{"formula": "LaAu4", "sg": "I4/mmm", "case": "(321) surface", "xc": "r2SCAN meta-GGA", "surface formation energy [J/m2]": 0.86}